Calculations on Y6CoBr10 (P-1, #2) with PBEsol yield a formation energy per atom of -1.72 eV per atom. Calculations on K2Pd3Se4 (Fmmm, #69) with r²SCAN yield a formation energy per atom of -0.81 eV per atom.